First-principles data

PET-OMat-S (machine-learned potential) run on Al1 Ga1 P1 Sb1 [No. 160], +3% biaxial strain in the (10-10) plane finished: elastic strain energy = 15.87 meV atom⁻¹, half-trace of the in-plane stress tensor (compression negative) = 3.278 GPa
PET-MAD-S 1.6 (machine-learned potential) run on tantalum tetratelluride [No. 124], -2.4% biaxial strain in the (001) plane finished: elastic strain energy = 9.356 meV atom⁻¹, half-trace of the in-plane stress tensor (compression negative) = -2.189 GPa